DFT results

Crystal, Space group, Case, Functional, Result
skutterudite iron triantimonide, -, -, r2SCAN, shear modulus of elasticity 51 GPa; modulus of elasticity in tension 123 GPa
Sn7Ti8CdF48, "Fm-3m, no. 225", -, PBE0, heat of formation -3.12 eV per atom
HoY3, P63/mmc, -, r2SCAN, atomic volume 33.2 Å³/atom
ZnCu2SiSe2S2, "C2, no. 5", Ta-on-Cu substitution, "the study of a defect (r2SCAN, against HSE06's band edges)", "E_form (mid-gap Fermi level, growth conditions favoring the defect) 4.89 eV"